Computed values

When a Zn atom (bonded to 4 O; 3.22 Å from the defect) at interstitial H (charge -1; as H on metal; nearest metals Zn at 1.7 Å, In at 2.0 Å, Zn at 2.7 Å, In at 2.8 Å and Zn at 2.9 Å) in amorphous In-Zn oxide (In:Zn = 1:2) is calculated with HSE06 on r²SCAN geometries (remark: such values missed their lab check; a learned potential made the glass; usually not the lowest form at this charge; includes a lasting rearrangement of the glass), the ⁶⁷Zn quadrupolar coupling constant C_Q is 20.8 MHz.
When a Zn atom (bonded to 5 O; 3.41 Å from the defect) at an O vacancy (charge +2; the missing O was bonded to 1 In, 1 Ga and 2 Zn; nearest metals Zn at 2.1 Å, Zn at 2.3 Å, In at 2.4 Å, Ga at 2.4 Å and Zn at 3.3 Å) in amorphous mixed oxide of indium, gallium and zinc in the atomic proportions 2:1:3 is calculated with LAK on r²SCAN geometries (remark: such values missed their lab check; a learned potential made the glass), the ⁶⁷Zn quadrupolar coupling constant C_Q is 26.3 MHz.
When a Zn atom (bonded to 5 O; 3.52 Å from the defect) at an O vacancy holding one H (charge -1; as H on metal; the missing O was bonded to 1 Ga and 2 Zn; nearest metals Zn at 1.2 Å, Zn at 1.8 Å, Ga at 1.9 Å, Zn at 3.3 Å and Ga at 3.8 Å) in amorphous InGaZnO4 of low density (5.53 g/cm³) is calculated with HSE06 on r²SCAN geometries (remark: such values missed their lab check; a learned potential made the glass; it may ionize in a larger cell; metals trap two of the electrons, and in HSE06 such forms are almost never as stable as charge +1), the ⁶⁷Zn quadrupolar coupling constant C_Q is 8.5 MHz.
We ran HSE06 on r²SCAN geometries on a Zn atom (bonded to 4 O; to 5 O without the defect; 3.69 Å from the defect) at an O vacancy (charge 0; the missing O was bonded to 1 In, 2 Ga and 1 Zn; nearest metals In at 1.6 Å, Ga at 1.6 Å, Ga at 2.7 Å, Zn at 3.1 Å and Ga at 3.2 Å) in amorphous In-Ga-Zn oxide (In:Ga:Zn = 3:2:1) (remark: such values missed their lab check; a learned potential made the glass; the structure isn't a minimum in HSE06) and found that its ⁶⁷Zn quadrupolar coupling constant C_Q is 23.6 MHz.
We ran LAK on r²SCAN geometries on a Zn atom (bonded to 4 O at 1.92 to 2.06 Å) in amorphous Ga-Zn mixed oxide with a molar Ga-to-Zn ratio of 1:2 (defect-free, quenched sample 6) (remark: such values missed their lab check; a learned potential made the glass) and found that its ⁶⁷Zn quadrupolar coupling constant C_Q is 18.9 MHz.
When a Zn atom (bonded to 4 O; to 5 O without the defect; 3.15 Å from the defect) at interstitial H (charge -1; as a hydroxyl; nearest metals Zn at 2.4 Å, Ga at 2.4 Å, Ga at 2.6 Å, Ga at 2.8 Å and Zn at 3.1 Å) in amorphous In-Ga-Zn oxide (In:Ga:Zn = 1:3:6) is calculated with r²SCAN (remark: such values missed their lab check; a learned potential made the glass; metals trap two of the electrons, and in HSE06 such forms are almost never as stable as charge +1), the ⁶⁷Zn quadrupolar coupling constant C_Q is -18.6 MHz and the quadrupolar asymmetry parameter ηQ is 0.56.
When a Zn atom (bonded to 4 O at 1.90 to 2.06 Å) in amorphous Ga-Zn mixed oxide with a molar Ga-to-Zn ratio of 2:1 (defect-free, quenched sample 8) is calculated with r²SCAN with semicore states (remark: such values missed their lab check; a learned potential made the glass; the sign means little, as η is near 1), the ⁶⁷Zn quadrupolar coupling constant C_Q is -14.4 MHz.
When a Zn atom (bonded to 4 O; 3.83 Å from the defect) at interstitial H (charge +1; as a hydroxyl; nearest metals In at 2.6 Å, In at 2.6 Å, In at 2.8 Å, Zn at 2.9 Å and Zn at 3.1 Å) in amorphous In-Zn mixed oxide with a molar In-to-Zn ratio of 1:1 is calculated with LAK on r²SCAN geometries (remark: such values missed their lab check; a learned potential made the glass), the ⁶⁷Zn quadrupolar coupling constant C_Q is 34.7 MHz.
We ran r²SCAN on a Zn atom (bonded to 5 O; 3.78 Å from the defect) at an O vacancy (charge 0; the missing O was bonded to 2 In, 1 Ga and 1 Zn; nearest metals Ga at 2.2 Å, Zn at 2.2 Å, In at 2.3 Å, In at 2.6 Å and In at 3.0 Å) in amorphous mixed oxide of indium, gallium and zinc in the atomic proportions 2:1:1 (remark: such values missed their lab check; a learned potential made the glass; includes a lasting rearrangement of the glass; the sign means little, as η is near 1) and found that its ⁶⁷Zn quadrupolar coupling constant C_Q is -25.9 MHz and its quadrupolar asymmetry parameter ηQ is 0.97.
We ran r²SCAN with semicore states on a Zn atom (bonded to 4 O at 1.95 to 2.00 Å) in amorphous In-Zn mixed oxide with a molar In-to-Zn ratio of 1:3 (defect-free, quenched sample 6) (remark: such values missed their lab check; a learned potential made the glass) and found that its ⁶⁷Zn quadrupolar coupling constant C_Q is 25.5 MHz.
When a Zn atom (bonded to 4 O; 2.34 Å from the defect) at an O vacancy with one H 3.7 Å away (charge -1; as H on metal; the missing O was bonded to 1 In and 2 Zn; the metals nearest to the vacant site are Zn at 1.7 Å, In at 1.8 Å, Zn at 1.8 Å, Zn at 3.0 Å and In at 3.4 Å) in amorphous In-Zn mixed oxide with a molar In-to-Zn ratio of 2:1 is calculated with r²SCAN (remark: such values missed their lab check; a learned potential made the glass; it may ionize in a larger cell; metals trap two of the electrons, and in HSE06 such forms are almost never as stable as charge +1), the ⁶⁷Zn quadrupolar coupling constant C_Q is -28.4 MHz and the quadrupolar asymmetry parameter ηQ is 0.69.
When a Zn atom (bonded to 4 O at 1.99 to 2.09 Å) (the lower in coupling of 2 such) in amorphous In-Zn oxide (In:Zn = 1:5) (defect-free, quenched sample 6) is calculated with r²SCAN with semicore states (remark: such values missed their lab check; a learned potential made the glass), the ⁶⁷Zn quadrupolar coupling constant C_Q is -21.1 MHz.
When a Zn atom (neighbours O at 1.98, 2.00 and 2.02 Å; H at 1.65 Å; nearest metal Ga at 2.94 Å; 1.65 Å from the defect) at an O vacancy holding one H (charge +1; as H on metal; the missing O was bonded to 1 Ga and 3 Zn; nearest metals Zn at 2.0 Å, Zn at 2.2 Å, Ga at 2.3 Å, Zn at 2.7 Å and Zn at 3.3 Å) in amorphous In-Ga-Zn oxide (In:Ga:Zn = 2:1:2) is calculated with HSE06 on r²SCAN geometries (remark: such values missed their lab check; a learned potential made the glass), the ⁶⁷Zn quadrupolar coupling constant C_Q is -19.1 MHz and the quadrupolar asymmetry parameter ηQ is 0.17.
We ran HSE06 on r²SCAN geometries on a Zn atom (bonded to 3 O; to 4 O without the defect; 2.43 Å from the defect) at an O vacancy holding two H (charge +2; as one H on metal and a hydroxyl; the missing O was bonded to 4 Zn; nearest metals Zn at 1.9 Å, Zn at 2.0 Å, Zn at 2.4 Å, Zn at 2.7 Å and Zn at 3.5 Å) in amorphous Ga-Zn mixed oxide with a molar Ga-to-Zn ratio of 1:5 (remark: such values missed their lab check; a learned potential made the glass) and found that its ⁶⁷Zn quadrupolar coupling constant C_Q is 46.4 MHz.
We ran LAK on r²SCAN geometries on a Zn atom (bonded to 4 O at 1.91 to 2.02 Å) in amorphous mixed oxide of indium, gallium and zinc in the atomic proportions 1:1:4 (defect-free, quenched sample 6) (remark: such values missed their lab check; a learned potential made the glass; the sign means little, as η is near 1) and found that its ⁶⁷Zn quadrupolar coupling constant C_Q is -19.7 MHz.
We ran HSE06 on r²SCAN geometries on a Zn atom (bonded to 3 O; 3.92 Å from the defect) at an O vacancy holding one H (charge +1; as H on metal; the missing O was bonded to 3 Ga; nearest metals Ga at 1.7 Å, Ga at 1.8 Å, Ga at 2.6 Å, Ga at 3.3 Å and Ga at 3.4 Å) in amorphous Ga-Zn mixed oxide with a molar Ga-to-Zn ratio of 5:1 (remark: such values missed their lab check; a learned potential made the glass; includes a lasting rearrangement of the glass) and found that its ⁶⁷Zn quadrupolar coupling constant C_Q is 34.8 MHz.
We ran r²SCAN on a Zn atom (bonded to 4 O; 2.68 Å from the defect) at interstitial H (charge +1; as a hydroxyl; nearest metals Ga at 2.4 Å, Zn at 2.4 Å, Zn at 2.7 Å, In at 3.0 Å and In at 3.2 Å) in amorphous mixed oxide of indium, gallium and zinc in the atomic proportions 3:1:1 (remark: such values missed their lab check; a learned potential made the glass; the sign means little, as η is near 1) and found that its ⁶⁷Zn quadrupolar coupling constant C_Q is -27.6 MHz and its quadrupolar asymmetry parameter ηQ is 0.91.
We ran r²SCAN on a Zn atom (bonded to 6 O; 3.73 Å from the defect) at an O vacancy holding one H (charge -1; as H on metal; the missing O was bonded to 2 Ga and 2 Zn; nearest metals Ga at 1.1 Å, Ga at 1.7 Å, Zn at 2.3 Å, Zn at 2.4 Å and Zn at 3.5 Å) in amorphous Ga-Zn mixed oxide with a molar Ga-to-Zn ratio of 1:1 (remark: such values missed their lab check; a learned potential made the glass; metals trap two of the electrons) and found that its ⁶⁷Zn quadrupolar coupling constant C_Q is 18.5 MHz and its quadrupolar asymmetry parameter ηQ is 0.16.
When a Zn atom (bonded to 5 O; 2.87 Å from the defect) at an O vacancy with one H 3.7 Å away (charge -1; as H on metal; the missing O was bonded to 3 In; the metals nearest to the vacant site are In at 1.9 Å, In at 2.0 Å, In at 2.4 Å, In at 2.7 Å and Zn at 4.0 Å) in amorphous In-Zn oxide (In:Zn = 5:1) is calculated with HSE06 on r²SCAN geometries (remark: such values missed their lab check; a learned potential made the glass; the structure isn't a minimum in HSE06; it may ionize in a larger cell; metals trap two of the electrons, and in HSE06 such forms are almost never as stable as charge +1), the ⁶⁷Zn quadrupolar coupling constant C_Q is 34.2 MHz.
We ran r²SCAN on a Zn atom (bonded to 5 O; 2.29 Å from the defect) at interstitial H (charge -1; as H on metal; nearest metals Ga at 1.5 Å, Zn at 2.3 Å, Ga at 3.1 Å, Ga at 3.2 Å and Ga at 3.2 Å) in amorphous mixed oxide of indium, gallium and zinc in the atomic proportions 1:2:1 (remark: such values missed their lab check; a learned potential made the glass; usually not the lowest form at this charge; the sign means little, as η is near 1) and found that its ⁶⁷Zn quadrupolar coupling constant C_Q is 16.6 MHz and its quadrupolar asymmetry parameter ηQ is 0.96.